Formula & System & Method & Remark & Average length of the stretching bonds [Å] \\
\hline
otherwise H-covered Si(001)-2×1 & band of the Si-H stretch of SiH bonded to Cl and two Si (one mode per cell) at the reacting site before the step Cl* + H* → HCl(g) (with both atoms from the first of two neighbouring top atoms that aren't dimerised (SiH-Cl and SiH-H); each site atom also has an outer H), 2.4 nm² cell & rev-vdW-DF2 & - & 1.503 \\
amorphous SiO2 with 4.1 OH per nm² & band of the O-H stretch of weakly hydrogen-bonded OH bonded to Si (one mode per cell) at the reacting site after the step O-H* + SiCl4 → O-SiCl3* + HCl, 1.5 nm² cell & rev-vdW-DF2 & one small patch, and a learned potential made the glass; the product may have lower forms & 0.978 \\